Compound	System	Functional	Remark	Bader charge on Si in the ground state [e]	Bader atomic charge q(Si) in the core-hole final state, hole charge counted [e]
dehydrated a-SiO2 surface carrying free OH groups (1.4 per nm²) alongside strained, exposed Si atoms	surface Si atom (bonded to 3 O, and to Cl of the adsorbate; 1.5 Å below the adsorbate-free surface's top heavy atom) beside reacted SiCl4 (split into Cl3Si (on O) and Cl (on Si)), surface concentration Γ = 0.69 nm⁻²	r2SCAN on r2SCAN+rVV10 geometries	one small patch, and a learned potential made the glass; the surface is metastable, as it has a lower form; other products may be lower	3.17	3.25
Si(111):Cl with a single Cl on every topmost Si atom	surface Si atom (bonded to 3 Si, and to C of the adsorbate; 2.0 Å below the adsorbate-free surface's top heavy atom) beside reacted InMe3 (split into C2H6ClIn (with Cl from the slab, with no bond to the surface) and CH3 (on Si)), surface concentration Γ = 0.87 nm⁻²	r2SCAN on r2SCAN+rVV10 geometries	other products may be lower	1.04	-0.73
β-Si3N4(0001) (6.0 NH2/nm², 6.0 NH/nm²)	surface Si atom (bonded to 3 N, and to C of the adsorbate; 1.4 Å below the adsorbate-free surface's top heavy atom) beside reacted CO (turned into CH2NO (with NH2 from the slab, on Si)), surface concentration Γ = 0.67 nm⁻²	r2SCAN on r2SCAN+rVV10 geometries	other products may be lower	3.00	2.70